First-principles data

GGA-PBEsol predicts that tetragonal ZrTiZnIn (space group P4mm) has an intrinsic resistivity at 300 K of 33.5 micro-ohm cm.
GGA-PBEsol predicts that La4GeP (space group P4/mmm) has an intrinsic resistivity at 300 K of 39.4 micro-ohm cm.
GGA-PBEsol gives hexagonal V2ZnN (space group P63/mmc) (using the Ti2ZnN cell parameters) an intrinsic resistivity at 300 K of 36.5 micro-ohm cm.
GGA-PBEsol predicts that tetragonal ScZr2Al (space group P4/mmm) has an intrinsic resistivity at 300 K of 44.7 micro-ohm cm.
r2SCAN meta-GGA predicts that rhombohedral BaIrGa2 (space group R-3m) has an intrinsic resistivity at 300 K of 36.9 micro-ohm cm.
GGA-PBEsol predicts that tetragonal LaZn3Si (space group I4mm) (using the LaZn3Al cell parameters) has an intrinsic resistivity at 300 K of 23.6 micro-ohm cm.
GGA-PBEsol gives trigonal ZrHf3Al2C2 (space group P3m1) (using the ZrNb3Al2C2 cell parameters) an intrinsic resistivity at 300 K of 16.3 micro-ohm cm.
r2SCAN meta-GGA gives cubic TiTaMoRh (space group F-43m) (remark: doubtful: two programs disagree under PBEsol) an intrinsic resistivity at 300 K of 11.8 micro-ohm cm.